{"formula": "triclinic C24H22N2O4", "sg": "P-1", "xc": "HSE06+D3(BJ)", "remark": "without LO-TO splitting", "highest Γ-point phonon frequency [cm-1]": 3265}
{"formula": "orthorhombic Ru4CoNi3", "sg": "Imm2", "xc": "PET-OMat-S (machine-learned potential)", "remark": "without LO-TO splitting", "highest Γ-point phonon frequency [cm-1]": 272}
{"formula": "InBPAs", "sg": "Pmn21", "xc": "r2SCAN meta-GGA", "remark": "without LO-TO splitting", "highest Γ-point phonon frequency [cm-1]": 680}
{"formula": "tetragonal beryllium monoxide", "sg": "P42/mnm", "case": "+0.5% equibiaxial strain in (001)", "xc": "PET-OMAD-S+D3(BJ) (machine-learned potential)", "remark": "without LO-TO splitting", "highest Γ-point phonon frequency [cm-1]": 974, "experiment": "unstrained BeO (bromellite, P63mc): highest zone-centre phonon 1097 cm⁻¹ (Raman)"}
{"formula": "FeCo2Ni", "sg": "P4/mmm", "xc": "DFT (PBEsol)", "remark": "without LO-TO splitting", "highest Γ-point phonon frequency [cm-1]": 290}
{"formula": "Sr4Sb2S", "sg": "I4/mmm", "xc": "PET-MAD-S 1.6 (machine-learned potential)", "remark": "without LO-TO splitting", "highest Γ-point phonon frequency [cm-1]": 348}
{"formula": "rhombohedral KLiAgAs", "sg": "R3m", "xc": "MACE-MPA-0 (machine-learned potential)", "remark": "without LO-TO splitting", "highest Γ-point phonon frequency [cm-1]": 339}
{"formula": "InGa5Sb3As3", "sg": "Pmm2", "xc": "DFT (PBEsol)", "remark": "without LO-TO splitting", "highest Γ-point phonon frequency [cm-1]": 252}
{"formula": "Hf3Ta2TiN6", "sg": "P3m1", "xc": "MACE-MPA-0 (machine-learned potential)", "remark": "without LO-TO splitting", "highest Γ-point phonon frequency [cm-1]": 620}
{"formula": "orthorhombic RuIrO4", "sg": "Pmn21", "xc": "SevenNet-0 (machine-learned potential)", "remark": "without LO-TO splitting", "highest Γ-point phonon frequency [cm-1]": 650}
{"formula": "Ti2Ni3", "sg": "Cmcm", "xc": "MACE-MPA-0 (machine-learned potential)", "remark": "without LO-TO splitting", "highest Γ-point phonon frequency [cm-1]": 234}
{"formula": "tetragonal MnAu4CuGa2", "sg": "P4/mmm", "xc": "PET-OMat-S (machine-learned potential)", "remark": "not the ground state; without LO-TO splitting", "highest Γ-point phonon frequency [cm-1]": 178}